| crystal | case | theory | remark | result |
|---|---|---|---|---|
| amorphous SiO$_2$ surface bearing 4.1 OH per square nanometer | etch step (*O)3SiF + HBr(g) → (*O)2SiBrF + *OH (HBr breaking the Si-O back bond), reacting Si: initial d(Si-F) = 1.56 Å, d(Si-O) = 1.61, 1.62, 1.63 Å, 1.63 Å bond broken, 1.45 nm² supercell | r2SCAN+rVV10 | one patch of a glass that a learned potential made; one site of one small amorphous model; the surface is metastable, as it has a lower form; charges from the smooth valence density | net Bader charge on the atoms originating from the gas at the transition state 0.04 e; total QTAIM charge of the gas-derived atoms with the reaction products adsorbed 0.01 e |
| β-Si$_3$N$_4$(0001) with surface group densities of 6.0 nm⁻² for NH$_2$ and 6.0 nm⁻² for NH | etch step (*N)2(*NH)Si(OH) + HCOOH(g) → (*N)(*NH)Si(OCHO)(OH) + *NH (HCOOH breaking the Si-N back bond (to *N)), simulation cell of 1.50 nm² | r2SCAN+rVV10 | charges from the smooth valence density | total QTAIM charge of the gas-derived atoms with the reaction products adsorbed -0.42 e |